{"compound": "slab model of the orthorhombic Pca21 Hf0.5Zr0.5O2 (100) surface (free-standing, 12 cation layers)", "system": "polar c axis, layer-by-layer Hf/Zr ordering, no adsorbates", "method": "r²SCAN+rVV10", "remark": "not checked against measurements; the k-mesh can miss a band edge", "χ (bulk CBM, P⁺ surface) [eV]": 3.19, "electron affinity of the P− face measured from the bulk EC [eV]": 3.65}
{"compound": "T-phase (P42/nmc) HfO2 (101) film with 5 layers of metal ions and vacuum on both sides", "system": "indexing cell 3.6 Å × 3.6 Å × 5.2 Å, H2O uptake of 2 per 45 Å² per side", "method": "r²SCAN+rVV10", "remark": "not checked against measurements; it may have no barrier to the lower form; sensitive to the arrangement of H; only metastable; the k-mesh can miss a band edge", "electron affinity from the bulk CBM, averaged over both surfaces [eV]": 2.20}
{"compound": "freestanding (001)-oriented monoclinic ZrO2 (P21/c) thin film with a thickness of 6 cation layers", "system": "HF coverage of 2 per 27 Å² on each side", "method": "r²SCAN+rVV10", "remark": "not checked against measurements; sensitive to the arrangement of H; the k-mesh can miss a band edge", "electron affinity from the bulk CBM, averaged over both surfaces [eV]": 3.20}